DFT results

Crystal & Symmetry & System & Functional & Remark & Result \\
\hline
Ca5Ir3O12 & P-62m & Mn substituting for Ir, 1 in 6 & hybrid DFT (HSE06) & doubtful: the cells may be in different spin or electronic states, so their differences needn't come from the stated change & substitution energy E_sub -5.48 eV \\
tetragonal NbWMo₂ & #123 & - & HISS & - & density of states within about 0.4 eV of the Fermi energy 0.372 states/eV per atom \\
orthorhombic V₅Ru₆Zn & #65 & - & DFT (LDA) & doubtful: it includes the strain energy of another functional's geometry & ΔHf -0.26 eV per atom \\
CaAu2In2 & I4/mmm & - & rMS-RPBEl & - & density of states within about 0.2 eV of the Fermi energy 0.467 states/eV per atom \\
monoclinic Sr₂CaZn₉ & #12 & - & DFT (r2SCAN) & - & lattice parameter a 9.706 Å; cell parameter along the b axis 5.604 Å; c lattice constant 9.265 Å \\
tetragonal Al₅P₄Sb & #82 & - & SevenNet-0 (machine-learned potential) & - & Hill-averaged shear modulus GH 34.88 GPa; Young's modulus (Voigt–Reuss–Hill average) 91.94 GPa; elastic stiffness coefficient c11 124.1 GPa; elastic stiffness coefficient c12 60.17 GPa; elastic stiffness coefficient c13 67.42 GPa; elastic stiffness coefficient c33 119.6 GPa \\
FeGaGe & Fddd & (010) surface, 4.3 Å film & DFT (r2SCAN) & - & average nearest-neighbour interatomic distance 2.426 Å; film thickness (nucleus to nucleus) 3.054 Å; minimum interatomic distance 2.346 Å \\
trigonal SnPt₃Se₈ & #164 & neutral selenium vacancy defect (site 1 of 4), 36-atom supercell & optB88-vdW & - & density of states within about 0.4 eV of the Fermi energy 0.230 states/eV per atom \\
NbRuCo4 & F-43m & Cu substituting for Co, 1 in 16 & DFT (r2SCAN) & - & density of states within about 0.4 eV of the Fermi energy 0.944 states/eV per atom; spin polarization near EF -48.58 %; net spin magnetic moment per cell 28.45 Bohr magnetons; max. atomic spin moment ms 1.882 Bohr magnetons \\
monoclinic SrLaGa₂ & #11 & - & rMS-RPBEl & - & density of states within about 0.2 eV of the Fermi energy 0.678 states/eV per atom \\
monoclinic W₃MoGe₂Si₆ & #6 & - & DFT (r2SCAN) & - & density of states within about 0.4 eV of the Fermi energy 0.118 states/eV per atom \\
cubic Cu₆ZnO₈ & #225 & manganese replacing zinc, 1 out of 4 & hybrid DFT (HSE06) & doubtful & net spin magnetic moment per cell 13 Bohr magnetons \\